Calculated properties

At the HSE06 hybrid DFT level, a complex of beryllium replacing silicon and aluminum replacing silicon in 4H-SiC (4H polytype, charge -1, spin 1, on the hexagonal site of Si and the hexagonal site of Si, about C1 symmetry, nucleus: Si with 4 C at 1.86 to 1.90 Å, 1.86 Å from the atom with the most spin) (remark: the ground state is unsure; the isotropic part lacks core polarization) shows a ²⁹Si principal hyperfine coupling constant (smallest in magnitude) of 12.2 MHz, an intermediate-magnitude principal value of the ²⁹Si hyperfine tensor of 13.6 MHz and a ²⁹Si HF tensor principal value A_ii (largest in magnitude) of 14.4 MHz.